DFT results

Within DFT-PBEsol, HfFeBC in P4/nmm, No. 129 (+4.5% biaxial strain in the (001) plane) (remark: not the ground state) is found to have a mean density of states in a window of roughly ±0.2 eV centred on EF of 0.426 states/eV per atom, a spin polarization around the Fermi energy of -60.97 %, a max. atomic spin moment ms of 1.343 μ_B, a magnetocrystalline anisotropy per atom (positive favours an easy axis over an easy plane) of 0.063 meV per atom, a MCA energy density (+ easy axis, − easy plane) of 0.918 MJ/m³ and a local orbital moment on the most magnetic species of 0.049 μ_B.
MgVCo4Ga2 in P4/mmm, No. 123 was studied in PBEsol+SOC, where its mean density of states in a window of roughly ±0.2 eV centred on EF equals 0.797 states/eV per atom, its max. atomic spin moment ms equals 0.269 μ_B and its maximum absolute m_orb over all atomic sites equals 0.005 μ_B.
Within DFT-PBEsol, D03-ordered triiron aluminide (+1.5% uniaxial strain along [110]) is found to have a mean density of states in a window of roughly ±0.2 eV centred on EF of 0.893 states/eV per atom, a Fermi-surface average of vF of 2.414 10⁵ m/s, a spin polarization around the Fermi energy of -38.72 %, a max. atomic spin moment ms of 2.318 μ_B, a magnetocrystalline anisotropy per atom (positive favours an easy axis over an easy plane) of 0.014 meV per atom and a MCA energy density (+ easy axis, − easy plane) of 0.196 MJ/m³. Experimentally, unstrained Fe3Al (Fe3Al-type ordered, Fm-3m) has a magnetic anisotropy constant of -0.019 MJ/m³ (80 K, K1, annealed, ordered). Experimentally, unstrained Fe3Al (ordered bcc, Fm-3m) has an ordered moment of 2.14 μB (for Fe, Fe site with eight Fe neighbours).
Within vdW-DF-cx, Ni2AsI in R3m, No. 160 (at 0.5 GPa) is found to have a mean density of states in a window of roughly ±0.2 eV centred on EF of 1.097 states/eV per atom and a Fermi-surface average of vF of 2.592 10⁵ m/s.